{"formula": "wurtzite GaN", "sg": "P63mc", "case": "Si on Ga's site next to a vacancy of Ga, net spin 1 μB at charge +1 and 2 μB at charge 0", "xc": "DD-r2SCAN", "remark": "the spin is unsure; may be a broken-symmetry spin state", "transition level above valence band (+1/0) [eV]": 1.26, "transition level below conduction band (+1/0) [eV]": 2.43}
{"formula": "H3O⁺-assisted cleavage of the V–O bond by HF in water for the VO(OH)2-OVO(OH)2 cluster model of V2O5", "case": "extra explicit H2O: 3, etchant: 1 mol/L, preassociated, pathway: metal binds incoming ligand first", "xc": "r2SCAN-D4/SMD//B3LYP-D4", "remark": "this method missed its lab check; the change with temperature is unreliable; the metal has fewer neighbors than in many solids, so may react far more easily than its film; the metal may hold too few waters; ωB97M-V's barriers on metals are below measured ones; forms with a further bridge, which can be much lower, were left out", "log10 of the Eyring rate per bond in s⁻¹ (80 °C, 1 mol/L of preassociated etchant)": 4.2}
{"formula": "4H-silicon carbide", "case": "substitutional Os impurity at the Si site (OsSi), 4H, charge +2, S = 1, quasi-cubic Si site, approx. C_3v symmetry", "xc": "DD-PBE0 on HSE06 geometries", "net spin on all the C atoms [electrons]": 0.50, "net spin on all the Os atoms [electrons]": 1.13, "net spin on all the Si atoms [electrons]": 0.37}
{"formula": "KTaO3 (potassium tantalate)", "sg": "Pm-3m", "case": "cubic perovskite structure, stretched along [110] with the remaining stresses relaxed to zero", "xc": "DFT-r2SCAN", "remark": "run without spin, though a magnetic state lies lower at the highest stress; past the first instability in r2SCAN", "volume change (at 1% tensile strain) [%]": 0.5, "volume change (at 2.5% tensile strain) [%]": 1.2, "volume change (at 5% tensile strain) [%]": 2.5, "volume change (at 7.5% tensile strain) [%]": 3.9, "volume change (at 10% tensile strain) [%]": 5.3, "volume change (at 12.5% tensile strain) [%]": 6.9}
{"formula": "HfZrO4", "sg": "Pc", "case": "W on Hf's site, polar orthorhombic phase, Hf and Zr in alternate (001) planes, charge 0, spin 1, about C1 symmetry, nucleus: Hf with 7 O at 2.05 to 2.25 Å, 3.53 Å from the atom with the most spin", "xc": "PBEsol on HSE06 geometries", "net spin on the atom (in its Voronoi cell) [electrons]": 0.005}
{"formula": "amorphous InGaZnO4 slab bearing 6.9 OH per square nanometer of surface", "case": "band of the O-H stretch of weakly hydrogen-bonded OH bonded to Ga (one mode per cell) at the reacting site before the step O-H* + TiCl4 → O-TiCl3* + HCl, 1.2 nm² per periodic cell", "xc": "r2SCAN+rVV10", "remark": "such values missed their lab check in r2SCAN+rVV10; one small patch, and a learned potential made the glass; rough for a hydrogen-bonded group", "anharmonic wavenumber (Morse estimate) [cm-1]": 3491}
{"formula": "[NiF4(H2O)2]⁻ + e⁻ ⇌ [NiF4(H2O)2]²⁻ (aq)", "xc": "r2SCAN-D4/SMD//B3LYP-D4 with no outer waters and a literature proton hydration energy", "remark": "the same calculation in ωB97M-V/SMD missed its lab check; the method's mean absolute error on like measurements is 0.26 V; a species may have a lower form", "standard reduction potential vs SHE [V]": 0.70}
{"formula": "O2 on the pristine TiO2-terminated (001) surface of tetragonal SrTiO3", "case": "adsorbed without dissociation, 0.83/nm²", "xc": "r2SCAN+rVV10", "remark": "not checked against measurements; the real surface's reconstruction is left out", "adsorption energy (negative if bound) [eV]": -0.25}
{"formula": "NiAl (nickel monoaluminide)", "sg": "Pm-3m", "case": "boron atoms randomly occupying aluminum lattice sites, 24% of Al sites, equivalent to 11.8 per 100 total lattice sites", "xc": "DFT-PBEsol", "remark": "the lattice partly rebuilt itself on relaxing; not fully relaxed", "root-mean-square displacement of the atoms from their lattice sites [Å]": 0.42, "largest principal strain against the perfect crystal at equal volume (in any cell, uncertain by up to 2 points) [%]": 2.1}
{"formula": "BN", "sg": "F-43m", "case": "Mg on B's site next to interstitial H, charge -2, Cs symmetry, local vibrational mode: the 2nd highest of 3, a bend or wag of H across its bond to B", "xc": "RPBE at r2SCAN's lattice", "harmonic wavenumber [cm-1]": 2089}
{"formula": "the reaction SiH2F2* → SiHF2* + H* on Ir(100)", "xc": "harmonic transition-state theory on rev-vdW-DF2", "remark": "this method missed its lab check on barriers; it probably has a faster way to split; no saddle, as the path falls straight to the products; a reactant or product has no intact minimum", "log10 of the backward rate constant in s⁻¹ (300 °C, per site at unit coverages)": -2.4}
{"formula": "hydroxylated monoclinic ZrO2(-111), with 4.5 bridging OH per nm²", "case": "Si atom (bonded to 3 O and C, and to O of the surface) of intact adsorbed Si(nPr)(OMe)3, coverage 0.75 per nm²", "xc": "r2SCAN ΔSCF on r2SCAN+rVV10 geometries", "remark": "its lab check passed, but had no case like this; a bond of the surface opens", "core-level Si 2p3/2 binding energy (from the vacuum level of the adsorbate-free surface, calibrated to one measured line) [eV]": 107.26}
{"formula": "In-Ga-Zn oxide (amorphous, 1:2:1 metal atomic ratio)", "case": "O atom (bonded to 1 In, 2 Ga and 1 Zn; 2.91 Å from the defect) at an O vacancy (charge +2; the missing O was bonded to 1 In and 2 Ga; nearest metals In at 2.4 Å, Ga at 2.4 Å, Zn at 2.7 Å, Zn at 2.8 Å and Zn at 3.0 Å)", "xc": "DFT-r2SCAN", "remark": "not checked against measurements; a learned potential made the glass; without the cell's charged background, about 0.2 eV higher per unit of positive charge; with the core hole its sign may differ", "initial-state O 1s binding-energy shift (relative to its element's mean in the defect-free film) [eV]": 0.82, "initial-state O 1s binding-energy shift (relative to the same atom without the defect) [eV]": 0.12}
{"formula": "hydroxylated hexagonal La2O3(0001), with 10.0 OH per nm²", "case": "reaction O-H* + WF6 → O-WF5* + HF (first ligand exchange), 1.20 nm² cell", "xc": "RPBE//r2SCAN+rVV10", "remark": "not checked against measurements; a more strongly bound state lies off this path; other bonds change too", "adsorption energy before reaction (negative if bound) [eV]": -1.55}
{"formula": "short-circuited W(111)/wurtzite Al0.86B0.14N(0001)/W(111) capacitor", "case": "8 cation planes thick, ordered alloy with zigzag chains of the rarer cation, bcc W strained to fit the film, abrupt single-domain model, at the interface that the polarization points away from", "xc": "r2SCAN+rVV10", "remark": "not checked against measurements", "areal density of contacts from the film's N to the electrode's W [per nm²]": 17.9, "shortest length of contacts from the film's N to the electrode's W [Å]": 1.94, "mean length of contacts from the film's N to the electrode's W [Å]": 2.30, "areal density of contacts from the film's B to the electrode's W [per nm²]": 1.8, "shortest length of contacts from the film's B to the electrode's W [Å]": 2.43, "mean length of contacts from the film's B to the electrode's W [Å]": 2.43}
{"formula": "ordered Sc0.125Al0.875N", "sg": "Cm", "case": "substitutional Nb impurity at the Al site (NbAl), ordered alloy, Wyckoff position 2a, coordinated by 4 N at an average distance of 1.91 Å", "xc": "DFT-HSE06", "distance from the Nb atom to its nearest neighbour, N (charge -1) [Å]": 2.06, "displacement of the Nb atom from the lattice site (charge -1) [Å]": 0.46, "distance from the Nb atom to its nearest neighbour, N (charge -2) [Å]": 2.09, "displacement of the Nb atom from the lattice site (charge -2) [Å]": 0.56}